Simulation summary

Crystal	System	Functional	Remark	log10 of the equilibrium fractional coverage by the intact molecule at 250 °C, ignoring reactions
a-SiO₂ (4.1 Si-CH₃/nm²)	(dimethylamino)trimethylsilane adsorbed, 1.45 nm² slab cell, gas phase at 10 Pa	transition-state theory on r²SCAN+rVV10	not checked against measurements; one patch of a glass that a learned potential made; the slab may have a lower form	-8.1
a-Si₃N₄ with 4.3 NH₂/nm² and 4.3 NH/nm²	methoxo(methyl)bis(methylcyclopentadienyl)hafnium adsorbed on a full inhibitor layer of butanal (bound by butanal → C4H8O*; 0.9 per nm²), 1.16 nm² slab cell, gas phase at 10 Pa	transition-state theory on ωB97M-V//r²SCAN+rVV10	not checked against measurements; one patch of a glass that a learned potential made; the slab has a lower form; with estimated vibrations	-3.7
pristine Ru(0001)	(cyclopentadienyl)tris(dimethylamido)hafnium adsorbed on a full inhibitor layer of butanal (bound by butanal → C4H7O* + ½ H2; 3.8 per nm²), 1.57 nm² slab cell, gas phase at 10 Pa	transition-state theory on rev-vdW-DF2//r²SCAN+rVV10	not checked against measurements; with estimated vibrations	-10.5
pristine W(110)	Mo(CO)6 adsorbed on a full inhibitor layer of trichloro(propyl)silane (bound by Si(nPr)Cl3 → SiC3H7* + 3 Cl*; 1.3 per nm²), less one molecule per cell,, 1.48 nm² slab cell, gas phase at 10 Pa	transition-state theory on optB88-vdW//r²SCAN+rVV10	not checked against measurements; the adsorbed molecule has taken so much charge that it has all but reacted; with estimated vibrations	0.0